Computed values

Crystal & Symmetry & Theory & Result \\
\hline
K2MnPO3F4 & P21/c & HSE06 & calculated energy gap 3.74 eV \\
BeC4O4·4H2O & Cmcm & HSE06 & calculated min. direct gap 4.67 eV; calculated band gap with SOC 4.61 eV \\
In7Se10 & R32 & r²SCAN+rVV10 & mean atoms-in-molecules (AIM) charge on In 1.07 e; mean atoms-in-molecules (AIM) charge on Se -0.75 e \\
Nb2Ni9Zn & P4/mmm & r2SCAN & distance between the nearest niobium and nickel atoms 2.50 Å; smallest nickel–nickel separation d_min 2.52 Å; distance between the nearest nickel and zinc atoms 2.52 Å \\
Sc2O2Se & I4/mmm & r²SCAN+SOC & energy separation of the spin-split valence bands 0.00 meV; valence-band spin-splitting coefficient α 0.00 eV Å; magnitude of the conduction-band spin splitting 0.00 meV; spin-splitting strength α in the conduction band 0.00 eV Å \\
CaMgNiGe2 & I-4m2 & r2SCAN & mean Ca Bader volume 13.9 Å3; mean Mg Bader volume 5.8 Å3; mean Ni Bader volume 18.5 Å3; mean Ge Bader volume 27.1 Å3 \\
Nb4P2S21 & C2 & r²SCAN+rVV10 shifted to the HSE06 gap & calculated energy difference ΔE (absorption onset minus band gap) 0.36 eV; photon energy at which the direct absorption coefficient reaches 10 μm⁻¹ 3.35 eV; α at 589 nm (direct transitions only) 0.00 per μm; ideal PCE at 0.5 μm absorber thickness (direct transitions only) 11.5 % \\
MgPtCuIn & F-43m & r2SCAN & imaginary part of the dielectric constant due to interband transitions at 3 eV 13; imaginary part of the dielectric constant due to interband transitions at 5 eV 6.0 \\
Fr2NbBr5Cl & I4mm & r²SCAN+rVV10 & distance between the nearest niobium and chlorine atoms 2.38 Å; distance between the nearest niobium and bromine atoms 2.56 Å; distance between the nearest francium and bromine atoms 3.78 Å \\
BiInS2 & P2_1/m & r²SCAN+rVV10 & modulus of the indium nuclear quadrupole coupling e²Qq/h 310 MHz; highest nuclear quadrupole resonance frequency of indium 51.0 MHz \\
Ti2InC & R-3m & r2SCAN & 2p-projected electron count per C site in the occupied bands 3.4; EF-referenced center of mass of the occupied C 2p partial DOS -3.59 eV \\
C8H24MnN2Se10Sn4 & I-4 & r²SCAN+rVV10 & mean N Bader volume 7.3 Å3; mean H Bader volume 6.3 Å3; mean Mn Bader volume 15.8 Å3; mean Sn Bader volume 21.0 Å3; mean C Bader volume 9.3 Å3; mean Se Bader volume 39.9 Å3 \\